DFT results

formula	symmetry	system	functional	remark	highest Γ-point phonon frequency [cm^-1]
beta-molybdenum digermanide	I4/mmm	-1.2% uniaxial strain along [100]	PET-MAD-S 1.6 (machine-learned potential)	without LO-TO splitting	251
CdSO4 (cadmium(II) sulfate)	Cmcm	-	DFT (r2SCAN)	without LO-TO splitting	1199